Formula & Symmetry & System & Method & Remark & Result \\
\hline
HfCoNiSi2 & P4/nmm & - & DFT (r2SCAN) & - & density of states within about 0.4 eV of the Fermi level 0.505 states/eV per atom \\
AgAuPd6Sn4 & P-3m1 & - & DFT-PBE & doubtful & density of states within about 0.4 eV of the Fermi level 0.376 states/eV per atom \\
PtWO4 & P2/c & on the lattice of NiWO4 & revPBE & - & density of states within about 0.4 eV of the Fermi level 0.401 states/eV per atom \\
PdPtSe2Te2 & P3m1 & +3% axial strain in the [11-20] direction & DFT-PBEsol & - & density of states within about 0.4 eV of the Fermi level 0.379 states/eV per atom; energy relative to the unstrained cell 6.406 meV/atom; uniaxial stress, positive in tension 3.205 GPa \\
TiMoS2Se2 & P3m1 & +1.5% uniaxial strain along [11-20], other dimensions held & PBE+D3(BJ) & doubtful: the average over energy may be far from the value at the Fermi level itself, and can even change the other way & density of states within about 0.4 eV of the Fermi level 0.286 states/eV per atom \\
MoS10Sn4 & P-3m1 & P = 2 GPa & rVV10 & doubtful: the average over energy may be far from the value at the Fermi level itself, and can even change the other way & density of states within about 0.4 eV of the Fermi level 0.215 states/eV per atom \\
Mo3ReS6Se2 & Cm & - & PBE+D3(BJ) & - & density of states within about 0.4 eV of the Fermi level 0.232 states/eV per atom \\
Ni2AsSb & Cm & - & DFT-PBEsol & - & density of states within about 0.4 eV of the Fermi level 0.505 states/eV per atom \\